Simulation summary

[r2SCAN on r2SCAN+rVV10 geometries] Zn2SiO4 with an amorphous structure, reaction Zn-O + H2O → Zn-OH + H-O of one molecule with one Zn-O bond, mean of representative bonds, n = 3 (remark: the same calculation in r2SCAN+rVV10 missed its lab check on reaction energies; a learned potential made the glass; the search is unsure in glasses with a metal; many such bonds gave no path; at some sites the attacked bond doesn't fully break; at some sites it includes a lasting rearrangement of the glass): ΔrE relative to the infinitely separated molecule and glass, negative if exoergic = 0.53 eV
[HSE06//r2SCAN+rVV10] Si0.5Ge0.5(100)-(2×1) with one H per dimer atom, after Br substitution of 1.6 H per nm², in-plane supercell area: 1.23 nm2 (remark: one random arrangement of the alloy; r2SCAN+rVV10 missed its lab check on level shifts): highest occupied state of the slab relative to the vacuum level = -5.63 eV, conduction band edge position of the slab vs. vacuum = -3.82 eV